Ca3AuN (space group Pm-3m), uniaxial ε_[001] = +2.4%, ε⊥ = 0
functional: optB88-vdW
density of states within about 0.2 eV of the Fermi level: 0.523 states/eV per atom
energy relative to the unstrained cell: 4.381 meV/atom
uniaxial stress, positive in tension: 2.587 GPa

TiRuCu (space group I4mm)
functional: r²SCAN-L
density of states within about 0.2 eV of the Fermi level: 0.903 states/eV per atom
mean Fermi velocity: 2.375 10⁵ m/s

Hf$_3$C (space group Immm), in the Ti$_3$C lattice
functional: HSE06
density of states within about 0.2 eV of the Fermi level: 0.616 states/eV per atom
mean Fermi velocity: 3.799 10⁵ m/s

BaMg$_2$Cu$_2$ (space group I4/mmm), [001] axis strained uniaxially by -1.5%
functional: HSE06
density of states within about 0.2 eV of the Fermi level: 0.468 states/eV per atom
uniaxial stress, positive in tension: -0.238 GPa

Mn4GaAl (space group Cmmm), -3.6% biaxial strain in the (001) plane
functional: HSE06
density of states within about 0.2 eV of the Fermi level: 0.601 states/eV per atom
energy relative to the unstrained cell: 48.51 meV/atom
mean in-plane stress, positive in tension: -20.54 GPa

BaSrCuAs$_2$ (space group Cmc2$_1$), shear strain of +1.5% between the [001] and [010] directions
functional: BEEF-vdW
remark: doubtful: it relaxed to a cell whose proportions differ from the given one's by over 8%
density of states within about 0.2 eV of the Fermi level: 0.667 states/eV per atom
energy relative to the unstrained cell: 0.345 meV/atom
shear stress: 0.242 GPa

Sr$_2$AgZn (space group P4/mmm)
functional: SG4
density of states within about 0.2 eV of the Fermi level: 0.866 states/eV per atom

NbTi$_3$Si$_4$ (space group Pm)
functional: LDA
density of states within about 0.2 eV of the Fermi level: 0.506 states/eV per atom

Ti2PtNiCu2Al2 (space group P-4m2)
functional: HSE06
remark: doubtful: the average over energy may be far from the value at the Fermi level itself, and can even change the other way
density of states within about 0.2 eV of the Fermi level: 0.290 states/eV per atom

MnAg2AuS4 (space group I-42m), -0.5% biaxial strain in the (001) plane
functional: PBEsol
density of states within about 0.2 eV of the Fermi level: 0.398 states/eV per atom
spin polarisation near the Fermi level: 64.68 %
largest spin moment on one atom: 1.962 μB
energy relative to the unstrained cell: 0.147 meV/atom
mean in-plane stress, positive in tension: -0.198 GPa

D022 NbPd3 (space group I4/mmm), -1% biaxial strain in the (110) plane
functional: optB86b-vdW
density of states within about 0.2 eV of the Fermi level: 0.490 states/eV per atom
mean Fermi velocity: 4.483 10⁵ m/s
energy relative to the unstrained cell: 3.847 meV/atom
mean in-plane stress, positive in tension: -3.996 GPa

Hf3TiAl2C2 (space group P3m1)
functional: PBEsol
density of states within about 0.2 eV of the Fermi level: 0.305 states/eV per atom
shear modulus (Hill average): 112.1 GPa
Young's modulus (Hill average): 266.5 GPa
elastic constant C11: 305.0 GPa
elastic constant C12: 65.81 GPa
elastic constant C13: 68.81 GPa

La$_2$PTe (space group R-3m)
functional: LDA
density of states within about 0.2 eV of the Fermi level: 0.385 states/eV per atom
mean Fermi velocity: 6.020 10⁵ m/s

RhNiP (space group F-43m), in the CuNiP lattice
functional: PBEsol
density of states within about 0.2 eV of the Fermi level: 0.496 states/eV per atom
mean Fermi velocity: 4.675 10⁵ m/s
largest spin moment on one atom: 0.000 μB

CoNi2Ga3 (space group P4/mmm), at 4 GPa
functional: AM05
density of states within about 0.2 eV of the Fermi level: 0.544 states/eV per atom

NiSi (space group Imma), in the NiAl lattice
functional: HSE06
density of states within about 0.2 eV of the Fermi level: 0.385 states/eV per atom
mean Fermi velocity: 5.477 10⁵ m/s

Cu3Au-type Pt$_3$Cd
functional: r²SCAN+rVV10
density of states within about 0.2 eV of the Fermi level: 0.882 states/eV per atom
mean Fermi velocity: 4.512 10⁵ m/s

TaWPt$_6$ (space group P-6m2)
functional: PBEsol
density of states within about 0.2 eV of the Fermi level: 0.427 states/eV per atom
shear modulus (Hill average): 118.0 GPa
Young's modulus (Hill average): 313.1 GPa
elastic constant C11: 493.7 GPa
elastic constant C12: 218.9 GPa
elastic constant C13: 201.7 GPa

Hf$_2$VMo$_2$ (space group R-3m), [11-20] axis strained uniaxially by +3.6%
functional: vdW-DF3-opt2
density of states within about 0.2 eV of the Fermi level: 1.127 states/eV per atom

TaRhFe (space group P6$_3$/mmc)
functional: PBEsol
density of states within about 0.2 eV of the Fermi level: 0.663 states/eV per atom
shear modulus (Hill average): 109.3 GPa
Young's modulus (Hill average): 289.3 GPa
elastic constant C11: 476.9 GPa
elastic constant C12: 208.9 GPa
elastic constant C13: 141.4 GPa

BaLaCuO$_4$ (space group I4mm), under biaxial strain of +1% in the (001) plane
functional: LAK
density of states within about 0.2 eV of the Fermi level: 0.247 states/eV per atom

D022 NbAl$_3$, [100] axis strained uniaxially by -1.5%
functional: LDA
density of states within about 0.2 eV of the Fermi level: 0.155 states/eV per atom
mean Fermi velocity: 3.000 10⁵ m/s
energy relative to the unstrained cell: 2.448 meV/atom
uniaxial stress, positive in tension: -3.382 GPa

Cu3Sn (space group P63/mmc)
functional: r²SCAN+rVV10
remark: doubtful
density of states within about 0.2 eV of the Fermi level: 0.280 states/eV per atom

YPt (space group P6$_3$/mmc)
functional: LDA
density of states within about 0.2 eV of the Fermi level: 0.419 states/eV per atom
mean Fermi velocity: 6.544 10⁵ m/s